First-principles data

| Compound | Functional | Energy of formation [eV/atom] |
|---|---|---|
| Ruddlesden-Popper Sr2ZrO4 | r2SCAN | -3.39 |